formula  space group  method  total magnetic moment per atom [μ_B/atom]
pseudowollastonite-type barium germanate  C2/c, #15  r2SCAN  0.00